DFT results

1. (100)-oriented tetragonal CaCo$_{2}$B$_{2}$N surface (I4/mmm), 6.9-Å-thick slab: HSE06 (remark: doubtful) vacuum work function 3.75 eV